AgAl5 (P-3m1), Ni substituting for Al (site 1 of 3), 1 in 20 by r2SCAN → cell length a 2.885 angstrom, lattice parameter c 13.18 angstrom, average bond length at the dopant site (12 nearest neighbors) 2.778 angstrom, volume change per atom -1.969 %
copper chromium tantalum sulfide (Cu₂Cr₃TaS₈) (#10) by N12 (remark: not the ground state) → density of states N(E) averaged over approximately E_F ± 0.4 eV 0.264 states/eV per atom, spin polarisation in the vicinity of the Fermi level 34.96 %, largest on-site spin moment 2.722 Bohr magnetons
WMo2SSe5 (Cm) by HSE06+D3 → average volume per atom 20 Å³ per atom
strontium ruthenium silicide (SrRuSi₃) (#107), neutral vacant Ru site, supercell of 25 atoms by r2SCAN → average nearest-neighbor outward relaxation at the defect site 0.179 angstrom, max. displacement of host atoms 0.466 angstrom
CaOCl (#12), isolated sheet, 1 layer thick by vdW-DF-C09 → hole effective mass m_h* harmonically averaged over directions 1.701 m₀
cesium aluminum telluride (CsAlTe₃) (#14), neutral Ar at an interstitial site, 40-atom supercell, referenced to the pure elements by HSE06 (remark: doubtful: it includes the strain energy of another functional's geometry) → defect formation enthalpy ΔH_f 0.8 eV
TiAl3-type InPd₃ (#139), substitutional Bi impurity at the Pd site (site 2 of 2), site fraction 1/24 by HSE06 → density of states N(E) averaged over approximately E_F ± 0.4 eV 0.289 states/eV per atom
beta-Mg₂Si, substitutional S impurity at the Si site, site fraction 1/16 by MS-PBEl (remark: doubtful: it includes the strain energy of another functional's geometry) → substitution energy -0.8 eV
Pb7SnS4Se4 (P2/m), neutral Se-on-S antisite (site 2 of 3), 32-atom cell by HSE06 → calculated maximum gap around the Fermi energy 0.335 eV, calculated HOMO-LUMO energy gap ΔE_HL 0.335 eV
Ti4VPd3 (P4/mmm), neutral Ti vacancy (next to 8 Pd and 4 Ti), 32-atom cell by r2SCAN → density of states N(E) averaged over approximately E_F ± 0.4 eV 1.037 states/eV per atom
TiAuAl₂ intermetallic (#123), neutral vacant Al site, supercell of 32 atoms by HSE03 → density of states N(E) averaged over approximately E_F ± 0.4 eV 0.438 states/eV per atom
strontium yttrium gold selenide (SrYAuSe₃) (#63) by HSE06 → cell length a 4.142 angstrom, b 13.80 angstrom, lattice parameter c 10.70 angstrom
potassium palladium hydride (K₂PdH₆) (#225) by WC → enthalpy of formation -0.3 eV per atom
Hg3STe2 (C2) by PBEsol+D3(BJ) (remark: doubtful: it includes the strain energy of another functional's geometry) → enthalpy of formation 0.0 eV per atom
palladium niobium sulfide (PdNb₂S₆) (#12), substitutional Mo impurity at the Nb site, site fraction 1/6 by LDA (remark: doubtful: it includes the strain energy of another functional's geometry) → substitution energy 1.4 eV
hafnium silicide (HfSi₂) (#11) by r2SCAN → K_0 134 GPa
Y2SnC (P63/mmc), (11-20) surface, 7.2 Å film by PET-OMat-S (machine-learned potential) → surface energy γ 0.9 J/m²
zinc hafnium oxide (ZnHfO₃) (#161) by LDA → hole effective mass m_h* harmonically averaged over directions 2.263 m₀
SnHg3S4 (I-42m), (100) surface, 9.0 Å film by optB88-vdW → work function 4.0 eV
hafnium tungsten ruthenium carbide (HfWRuC) (#187) by vdW-DF-cx → density of states N(E) averaged over approximately E_F ± 0.4 eV 0.542 states/eV per atom
CrB4 (Pnnm) by r2SCAN → density of states N(E) averaged over approximately E_F ± 0.2 eV 0.077 states/eV per atom
delta-Ni₂Al₃, substitutional Sn impurity at the Al site (11-fold site), site fraction 1/18 by rev-vdW-DF2 (remark: doubtful: it includes the strain energy of another functional's geometry) → substitution energy 1.1 eV
strontium lanthanum ruthenium germanide (SrLaRu₂Ge₂) (#99), substitutional Zn impurity at the Ge site (site 1 of 2), site fraction 1/8 by PET-OMat-S (machine-learned potential) → substitution energy 1.4 eV
tantalum niobium vanadium carbide (Ta₄NbV₃C₈) (#25), substitutional P impurity at the C site (site 4 of 6), site fraction 1/16 by HISS → density of states N(E) averaged over approximately E_F ± 0.4 eV 0.205 states/eV per atom
Ti₂Co intermetallic (#140), (100) slab, 5.8 Å thick film by HSE06 → density of states N(E) averaged over approximately E_F ± 0.2 eV 0.895 states/eV per atom
V₅Mo₇ intermetallic (#12), (100) slab, 12.9 Å thick film by PBEsol → surface energy γ 3.1 J/m²
Pt₂NiZn intermetallic (#139) by PBEsol → lowest ω_opt(Γ) (< 0 if imaginary) 95.36 1/cm
cerium copper silicide (CeCu₂Si₂), slab model of the (100) surface, slab thickness of about 8 Å by PBEsol+SOC → density of states N(E) averaged over approximately E_F ± 0.2 eV 2.097 states/eV per atom
BaAg6In6 (C2/m), neutral In vacancy (site 2 of 3), 26-atom cell, from the pure elements by r2SCAN+SOC (remark: doubtful: it includes the strain energy of another functional's geometry) → defect formation enthalpy ΔH_f 1.2 eV
zircon-type VGdO₄, (100) slab, 3.6 Å thick film by HSE06 → electron affinity (EA) 3.2 eV
ZrPd₅Zn₄ intermetallic (#123), substitutional Hg impurity at the Zn site (site 2 of 2), site fraction 1/16 by r2SCAN+SOC (remark: doubtful: it includes the strain energy of another functional's geometry) → substitution energy 1.1 eV
Ti₃FeCo₂ intermetallic (#123) by PBEsol+DMFT → highest long-lived on-site d-electron moment in the paramagnetic (PM) phase 0.461 Bohr magnetons, largest instantaneous d-shell magnetic moment 1.714 Bohr magnetons, quasiparticle mass enhancement factor m*/m_b 1.633